Calculated properties

With PET-OMat-S (machine-learned potential), we obtain for MnFe4Co6Ge in Imm2 an average volume per atom of 11.7 Å^3/atom. With SevenNet-l3i5 (machine-learned potential), we obtain for HfTaB4 in P6/mmm an average volume per atom of 9.6 Å^3/atom.